Calculated properties

Compound & Symmetry & System & Method & Result & measured \\
\hline
CaAuGa & Pnma & (210) surface & r2SCAN & work function 3.30 eV & - \\
orthorhombic CoRuP$_2$ & Pmn2$_1$ & - & r2SCAN & density 7.35 g/cm³; energy above competing phases 25 meV/atom; cohesive energy 5.01 eV/atom; states at Fermi level 0.24 per eV per atom & - \\
orthorhombic perovskite SrNbO$_3$ & - & - & r2SCAN & least plasma energy over polarisations 4.63 eV; ratio of the second-greatest to the greatest of the three principal plasma energies 0.99; share of sunlight that a flat surface absorbs 36 %; transmittance of daylight through a film 10 nm thick 97 %; plasmonic quality −ε1/ε2 at 633 nm 3.70; reflectance at 633 nm 77 % & - \\
orthorhombic YGeSbTe$_4$ & Pnma & temperature: 300 & derived from AMSET without the carriers' screening of phonons (r2SCAN's bands fitted to HSE06's, with spin-orbit coupling), and from the phonons' Boltzmann equation (r2SCAN+rVV10) & peak figure of merit with holes at 900 K for the lattice scaled from 300 K 1.26 & - \\
cubic MgTi$_6$N$_8$ & Fm$\bar{3}$m & - & r2SCAN & energy of formation -1.64 eV/atom & - \\
monoclinic TaNbO$_5$ & Cc & - & HSE06 & theoretical least direct gap 4.49 eV & - \\
C15 TaCr$_2$(331) slab & - & spin-restricted & LDA & work function 4.38 eV & - \\
monoclinic HgGeS & P2$_1$/m & - & G0W0@r2SCAN & complexity factor of the electrons by G0W0 2.7; electron mass by G0W0, in the lightest direction 0.11 mₑ; electron mass by G0W0, in the heaviest direction 0.49 mₑ; assured complexity factor of the electrons by G0W0 2.7; assured density-of-states mass of the electrons by G0W0 0.39 mₑ & - \\
AlZr3N2 & P63/mmc & - & r2SCAN & phonon-limited resistivity at 300 K along the best direction in r2SCAN, with any correction for spin-orbit coupling 61.90 μΩ cm & - \\
monoclinic RbYHf$_2$O$_6$ & P2/m & - & r2SCAN0 & volume 18.1 Å³/atom & - \\
triclinic Cd$_2$Si$_3$Se$_7$S & P1 & - & HISS & theoretical band gap by HISS 3.35 eV; theoretical excess of the least direct gap over the band gap by HISS 0.00 eV & - \\
monoclinic Y$_2$PtO$_5$ & C2/m & - & PBEsol & net moment 0.00 μB/atom & - \\
SC16 GaAs(201) slab & Pa$\bar{3}$ & - & r2SCAN+rVV10 & surface energy 0.86 J/m2 & GaAs (F-43m): surface energy = 0.73 J/m² (single crystal, (110) face, indentation bend fracture) \\
AgHgCd & I4mm & - & r2SCAN+rVV10 & volume 19.7 Å³/atom & - \\
BaPbHf2(BO3)4 & P-1 & - & r2SCAN & lattice thermal conductivity in r2SCAN at 300 K in the best direction 1.78 W/(m K) & - \\
cubic K$_2$Sn$_2$O$_3$ & I2$_1$3 & wavelength: 580, thickness: 600, diameter: 10, bias: 0.5, gap: HSE06, bands: semilocal & HSE06, with r2SCAN's spin-orbit correction & theoretical band gap in the photodiode 1.64 eV & - \\
monoclinic CaThTa$_2$O$_8$ & C2 & - & r2SCAN & volume 13.0 Å³/atom & - \\
orthorhombic OsSi$_2$ & Cmce & - & r2SCAN & density 9.66 g/cm³; energy above competing phases -105 meV/atom; cohesive energy 6.30 eV/atom & density = 9.66 g/cm³ (orthorhombic, X-ray density, X-ray diffraction) \\
HfZrS6 & Pm & - & r2SCAN+rVV10 with the gap of HSE06, with independent particles & highest principal long-wave refractive index 2.80; energy of the single oscillator that stands for its dispersion 5.7 eV & - \\
LaBeSi & P63/mmc & (0001) surface & r2SCAN & surface energy 1.52 J/m2 & - \\
tetragonal Li$_2$Rh$_3$As & P4/nmm & - & r2SCAN & net moment 0.00 μB/atom & - \\
triclinic (S$_{12}$)(CO$_2$) & P$\bar{1}$ & - & HSE06+D3 & theoretical least direct gap 3.53 eV; density 2.03 g/cm³; energy above competing phases 24 meV/atom & - \\
monoclinic Ga$_2$Se$_3$ & C2/m & temperature: 900, bands: hse06, carriers: holes, doping: 19 & phonons at Γ and the response to a field (r2SCAN+rVV10) & static permittivity, as AMSET was given it 8.2; polar phonon's effective energy 29 meV & - \\
orthorhombic AuGa(110) slab & Pnma & - & r2SCAN+rVV10 & surface energy 1.11 J/m2 & - \\